Computed values

[r2SCAN with spin–orbit coupling] Ba6Te5Se in C2/m: undoped conductivity over relaxation time (900 K) = 0.00020 ×10¹⁸ per Ω m s
[r²SCAN] cesium hexafluoroaurate in R-3: isochoric specific heat at 298 K = 0.375 J/(g K)
[r²SCAN] monoclinic silicon pyrophosphate: rms displacement along one axis at 0 K (Si) = 0.040 Å, rms displacement along one axis at 0 K (P) = 0.036 Å, rms displacement along one axis at 0 K (O) = 0.053 Å
[r²SCAN] Sr2ZnSnO5 in Cmc21: highest polar longitudinal frequency = 606 cm-1
[r2SCAN+rVV10] W3MoSe2S6 in P3m1: highest phonon frequency = 468 cm-1, highest longitudinal phonon frequency at gamma = 468 cm-1, mean phonon frequency = 263 cm-1, Debye temperature of the mean phonon frequency = 504 K, widest phonon gap = 0 cm-1, zero point energy = 48.8 meV/atom
[r2SCAN+rVV10 and r2SCAN] YSc2In3Se6 in C2/m: hole Frohlich coupling = 0.952, hole polaron binding = 19 meV, hole polaron mass = 0.25 m_e, mean longitudinal polar phonon = 20 meV
[r²SCAN] Ti3InN in Pm-3m: mean on site force constant (Ti) = 162 N/m, mean on site force constant (In) = 141 N/m, mean on site force constant (N) = 217 N/m
[r²SCAN] Sr6AlIr2O12 in C2/m, T/K = 600: lattice thermal conductivity = 1.9 W/(m K), isotopically pure lattice thermal conductivity = 1.9 W/(m K), lattice thermal conductivity in 100 nm grains = 1.6 W/(m K), lattice thermal diffusivity = 0.65 mm²/s, isochoric heat capacity = 2.92 MJ/(m³ K), heat capacity weighted anharmonic linewidth percent of frequency = 6.6
[r2SCAN+rVV10] MgZnSe2 in Pna2_1: formation energy = -1.13 eV per atom
[r2SCAN with spin–orbit coupling] GaSnF4 in C2/m, hole transport: highest power factor over relaxation time (300 K) = 14 ×10¹⁰ W/(m K² s), highest power factor over relaxation time (600 K) = 23 ×10¹⁰ W/(m K² s), highest power factor over relaxation time (900 K) = 30 ×10¹⁰ W/(m K² s)
[r²SCAN] Nd3GaO6 in Cmc2_1, T/K = 600: median free path (heat carriers) = 29 nm, median speed (heat carriers) = 2.7 km/s, median lifetime (heat carriers) = 7.6 ps
[r²SCAN] barium indate in Pmm2: rms displacement along one axis at 298 K (Ba) = 0.087 Å, rms displacement along one axis at 298 K (In) = 0.082 Å, rms displacement along one axis at 298 K (O) = 0.105 Å